{"compound": "Al(CH3)2Cp adsorbed on Al/Ir-terminated IrAl(110)", "method": "rev-vdW-DF2", "shortest adsorbate-to-substrate Al–Ir bond distance [Å]": 2.48, "shortest bond between an Al atom of the adsorbate and an Al atom of the surface [Å]": 2.60, "shortest adsorbate-to-substrate C–Ir bond distance [Å]": 2.21, "shortest adsorbate-to-substrate C–Al bond distance [Å]": 2.35, "r_max(Al–C), adsorbate-internal bonds [Å]": 2.39, "largest C-C bond length inside the adsorbate [Å]": 1.52}
{"compound": "AlH(acac) adsorbed on Ir(111)", "system": "acac: acetylacetonate", "method": "rev-vdW-DF2", "shortest adsorbate-to-substrate Al–Ir bond distance [Å]": 2.46, "shortest adsorbate-to-substrate H–Ir bond distance [Å]": 1.64, "largest C-C bond length inside the adsorbate [Å]": 1.49, "Al-O bond length of the adsorbed species [Å]": 1.82, "C-O bond length of the adsorbed species [Å]": 1.30, "Al-H bond length of the adsorbed species [Å]": 2.02}